Computed values

crystal; case; theory; remark; result
OH-terminated amorphous SiO2 (4.1 OH nm⁻²); etch step (*O)3SiF + HCOOH(g) → (*O)2SiF(OCHO) + *OH (HCOOH breaking the Si-O back bond), at the Si that starts bonded to F at 1.59, O at 1.60, O at 1.61 and O at 1.63 Å, whose 1.63 Å bond breaks, 1.45 nm² cell; rev-vdW-DF2//r2SCAN+rVV10; "r2SCAN+rVV10 missed its lab check on barriers; one patch of a glass that a learned potential made; one site of one small amorphous model; the reference surface relaxed to a lower form; the surface is metastable, as it has a lower form"; "activation barrier (from the adsorbed state) 1.12 eV; transition-state energy (relative to the separated reactants) 0.36 eV; reverse barrier 1.18 eV"
Si(100)-(2×1):H with one H on each dimer atom; "etch step (*Si)Si(OH)3 + H2O(g) + NH3(g) → *SiH + NH3(g) + Si(OH)4(g) (H2O breaking the last Si-Si back bond, with NH3 as the proton's relay; once the site has reacted with 2 H2O), 1.18 nm² cell"; ωB97M-V//r2SCAN+rVV10 with a CCSD(T) cluster correction; r2SCAN+rVV10 missed its lab check on barriers; "activation barrier (from the adsorbed state) 0.71 eV; transition-state energy (relative to the separated reactants) -0.21 eV; reverse barrier (from the adsorbed products) 1.59 eV; overall barrier (largest rise from any state to a later one, desorption included) 0.71 eV"